With GW (G₀W₀@r2SCAN), we obtain for BaZrO₃ in I4/mcm (sheared by +6.75% between the [100] and [001] axes) an absorption edge at α = 10 μm⁻¹ of 5.482 eV, a power reflection coefficient at 589 nm of 13.16 %, a refractive index at 589 nm of 2.139, an extinction coefficient at 589 nm of 0.000, a refractive index at 193 nm of 2.777 and an extinction coefficient at 193 nm of 0.557. Calculations on LaRu₂GeSi in I4mm with PET-MAD-S 1.6 (machine-learned potential) yield a volume per atom of 18.4 Å³ per atom. Calculations on TiTa₅NiPt in Pmm2 with optB86b-vdW yield a density of states within about 0.2 eV of the Fermi energy of 0.667 states/eV per atom. With DFT-r2SCAN, we obtain for Ag2CdSnSe4 in I-4 a volume per atom of 28.1 Å³ per atom.